Computed values

ordered InTe0.125S0.25Se0.625, neutral point defect Se_S (site 2 of 2) in a sheet, 32-atom cell / HSE06 (remark: doubtful) / CBM depth below vacuum: 4.0 eV
ZrCaO3 (010) surface in Cmcm, 20.7 Å film / LDA / CBM depth below vacuum: 1.5 eV
Ga2TiF8 (010) surface in C2/m, 6.9 Å film / PBEsol / CBM depth below vacuum: 4.5 eV
NbLuO4 (110) surface in C2/m, 11.3 Å film / PBEsol / CBM depth below vacuum: 3.0 eV
LiMnIrO6 in P312, (11-20) surface, 10.0 Å film / r2SCAN / CBM depth below vacuum: 6.7 eV
CaLaAgTe3 in P21/m, (001) surface, 9.5 Å film / LDA / CBM depth below vacuum: 4.5 eV
ordered PbS0.25Se0.75 (010) surface in C2/m, 10.7 Å film / LDA / CBM depth below vacuum: 4.6 eV
Rb2NiBr4Cl2 in I4/mmm, (101) surface, 11.6 Å film / r2SCAN / CBM depth below vacuum: 5.8 eV
Al2B3P4As (11-20) surface in R3m, 6.9 Å film / PBEsol / CBM depth below vacuum: 4.7 eV
cubic BiRb3 (110) surface, 9.5 Å film / MS-PBEl / CBM depth below vacuum: 2.4 eV
In4CdSb4S (11-20) surface in R3m, 9.1 Å film / HSE06 / CBM depth below vacuum: 3.6 eV
ScSe2, nanosheet / vdW-DF3-opt2 / CBM depth below vacuum: 4.6 eV
CrInO2 (11-20) surface in R-3m, 6.0 Å film / HSE06 / CBM depth below vacuum: 3.7 eV
α-V2O5 (100) surface in Pmmn, 5.3 Å film / r2SCAN+D3(BJ)-ATM / CBM depth below vacuum: 5.8 eV [experiment: V2O5 (Pmmn): electron affinity 6.46 eV]
AgSbS2 (100) surface in P4mm, 8.2 Å film / r2SCAN / CBM depth below vacuum: 4.4 eV
AgH3NBr (010) surface in P21/m, 14.8 Å film / r2SCAN / CBM depth below vacuum: 2.7 eV
Ti3Ca2O8 (110) surface in C2/m, 10.4 Å film / r2SCAN / CBM depth below vacuum: 2.9 eV
ordered Mg0.5Cd0.25Zn0.25Se (010) surface in Cm, 10.4 Å film / HISS / CBM depth below vacuum: 3.5 eV
B2PSb (11-20) surface in R3m, 8.6 Å film / PBEsol / CBM depth below vacuum: 4.8 eV
WMoSeTe3, neutral W vacancy in a sheet, 36-atom cell / HISS (remark: doubtful) / CBM depth below vacuum: 4.9 eV
ordered CdSe0.5Te0.5 (100) surface in Pmn21, 8.9 Å film / PBEsol / CBM depth below vacuum: 4.1 eV
Ga6P5Sb (010) surface in Cm, 11.7 Å film / HISS / CBM depth below vacuum: 4.1 eV
Zn3Sr2O5, (010) thin film, about 8 Å thick (on the ordered crystal's own axes) / LDA / CBM depth below vacuum: 3.3 eV
ordered In0.75Ga0.25P0.25As0.75 (010) surface in Cm, 4.2 Å film / HSE06 / CBM depth below vacuum: 3.3 eV